Computed values

Formula  Symmetry  System  Functional  Remark  Result
ZnAlAsS  R3m  Mn on Zn's site, in the growth that favours it most  r2SCAN with HSE06 band edges  -  formation energy at the VBM for charge state 0 0.14 eV
Ba2Sn3O8  C2/m  interstitial barium (Ba_i), in the growth that favours it most  r2SCAN with HSE06 band edges  further charges may be stable  formation energy at the VBM for charge state +2 -1.85 eV
GeNb2O6  Cc  fluorine on the oxygen site (F_O), site 4a at 0.06 0.08 0.29, in the growth that favours it most  r2SCAN with HSE06 band edges  further charges may be stable  formation energy at the VBM for charge state +1 -1.30 eV; formation energy at the VBM for charge state 0 1.03 eV
SrWON2  P1  carbon on the oxygen site (C_O), site 1a at 0.25 0.75 0.27, in equilibrium with the phases into which the crystal would decompose  r2SCAN with HSE06 band edges  -  formation energy at the VBM for charge state +3 0.04 eV
MgP2O6  C2/c  Cu on Mg's site, site 4c at 0.25 0.25 0, in the growth that favours it most  r2SCAN with HSE06 band edges  -  formation energy at the VBM for charge state +1 -1.33 eV; formation energy at the VBM for charge state 0 0.14 eV
1T-HfS2  P-3m1  N on S's site, in the growth that favours it most  r2SCAN+rVV10 with HSE06 band edges  -  formation energy at the VBM for charge state 0 2.05 eV; formation energy at the VBM for charge state -1 2.08 eV
Bi6Ti3TeO18  P1  tin on the bismuth site (Sn_Bi), site 1a at 0 0 0, in the growth that favours it most  r2SCAN with HSE06 band edges  -  formation energy at the VBM for charge state +1 -0.06 eV
Sr2GaNbO6  I4/m  gallium-on-strontium antisite defect (Ga_Sr), in the growth that favours it most  r2SCAN with HSE06 band edges  -  formation energy at the VBM for charge state +1 -0.61 eV
zircon-type BiVO4  -  vanadium-on-bismuth antisite defect, in the growth that favours it most  r2SCAN with HSE06 band edges  -  formation energy at the VBM for charge state +2 -1.67 eV; formation energy at the VBM for charge state +1 -0.24 eV; formation energy at the VBM for charge state 0 1.71 eV; formation energy at the VBM for charge state -1 4.49 eV
Bi2GeO5  Cmc2_1  interstitial germanium (Ge_i), in the growth that favours it most  r2SCAN with HSE06 band edges  -  formation energy at the VBM for charge state +2 -0.64 eV
Ag2GeO3  P212121  F on O's site, site 4a at 0.15 0.92 0.96, in equilibrium with the phases into which the crystal would decompose  r2SCAN with HSE06 band edges  -  formation energy at the VBM for charge state +1 0.11 eV
RbZn4(BO3)3  P2/c  interstitial Rb, in the growth that favours it most  r2SCAN with HSE06 band edges  further charges may be stable  formation energy at the VBM for charge state +1 -1.10 eV